Computed values

- La8Ge5As [I-4], neutral Ge vacancy (site 2 of 2), 28-atom cell: HSE06 electronic DOS in a window of about ±0.4 eV centered on the Fermi energy 0.686 states/eV per atom
- D022 TaAl3 [I4/mmm], Ir substituting for Ta, 1 in 9: vdW-DF-C09 electronic DOS in a window of about ±0.4 eV centered on the Fermi energy 0.235 states/eV per atom
- Pt₂Al₃ [P3̄m1], Zn-on-Al substitution (ZnAl) (11-fold site), site fraction 1/27: PBEsol electronic DOS in a window of about ±0.4 eV centered on the Fermi energy 0.199 states/eV per atom
- Ba₃Fe₂InO₉ [P3̄m1], Al-on-Fe substitution (AlFe), site fraction 1/4: r2SCAN+rVV10 electronic DOS in a window of about ±0.4 eV centered on the Fermi energy 0.293 states/eV per atom, spin polarization around the Fermi energy -19.99 %, M_tot per cell 9.867 Bohr magnetons, highest spin magnetic moment among all atomic sites 2.789 Bohr magnetons
- Zr₃Ni₂Si₄ [C2/m], neutral Si vacancy (VSi) (4-fold site), 27-atom simulation cell: r2SCAN+rVV10 electronic DOS in a window of about ±0.4 eV centered on the Fermi energy 0.455 states/eV per atom
- Ta₆FeGa₂ [P6̄2m]: AM05 electronic DOS in a window of about ±0.4 eV centered on the Fermi energy 0.632 states/eV per atom
- SbSe [Cm]: HSE06+D3(BJ) electronic DOS in a window of about ±0.4 eV centered on the Fermi energy 0.071 states/eV per atom
- W2TiMoTe8 [Pmm2], neutral W vacancy (site 1 of 2), 24-atom cell: HSE06 electronic DOS in a window of about ±0.4 eV centered on the Fermi energy 0.430 states/eV per atom
- CaMg₂Zn₉ [C2/m]: LDA electronic DOS in a window of about ±0.4 eV centered on the Fermi energy 0.278 states/eV per atom
- SrCaCuGe₂Si [Fmmm], Ti-on-Ca substitution (TiCa), site fraction 1/4: PBEsol electronic DOS in a window of about ±0.4 eV centered on the Fermi energy 0.353 states/eV per atom, spin polarization around the Fermi energy 6.94 %
- WAl₃ [Pmm2], neutral antisite W on the Al sublattice (WAl) (site 1 of 3), 32-atom simulation cell: PBEsol electronic DOS in a window of about ±0.4 eV centered on the Fermi energy 0.398 states/eV per atom
- Zr₂Fe₂In [P4/mbm]: OFR2 electronic DOS in a window of about ±0.4 eV centered on the Fermi energy 0.796 states/eV per atom, spin polarization around the Fermi energy -12.76 %, highest spin magnetic moment among all atomic sites 1.821 Bohr magnetons
- Sc₂Pt₂Ga₃Al [Cm], neutral Sc vacancy (VSc) (next to 3 Al, 7 Ga and 3 Pt), 32-atom simulation cell: PBEsol electronic DOS in a window of about ±0.4 eV centered on the Fermi energy 0.472 states/eV per atom
- ZrTiN2 [P-3m1], neutral Ti vacancy, 32-atom cell: r2SCAN electronic DOS in a window of about ±0.4 eV centered on the Fermi energy 0.316 states/eV per atom
- CoRh4 [I4/m]: HSE12s electronic DOS in a window of about ±0.4 eV centered on the Fermi energy 0.694 states/eV per atom, spin polarization around the Fermi energy -17.60 %, highest spin magnetic moment among all atomic sites 2.618 Bohr magnetons
- EuMg₂Sb₂ [P3̄m1], Yb-on-Eu substitution (YbEu), site fraction 1/6: r2SCAN electronic DOS in a window of about ±0.4 eV centered on the Fermi energy 1.322 states/eV per atom, spin polarization around the Fermi energy 62.00 %, M_tot per cell 35 Bohr magnetons, highest spin magnetic moment among all atomic sites 6.930 Bohr magnetons